Task: estimate the r²SCAN result for trigonal DyCu2S2I (space group P-3m1, No. 164).
Answer: E_f -1.02 eV per atom

Task: estimate the HSE06+D3 result for monoclinic KMg2InCl6 (space group P21/m, No. 11).
Answer: E_f -1.92 eV per atom

Q: What does r²SCAN give for monoclinic KVMoO6 (space group Cm, No. 8)?
A: The E_f is -2.33 eV per atom.

As measured, MgO (Fm-3m) has a formation enthalpy of -601.7 kJ/mol (periclase, 298 K, coarse crystals).
Q: What does r²SCAN give for B1 MgO?
A: The E_f is -2.97 eV per atom.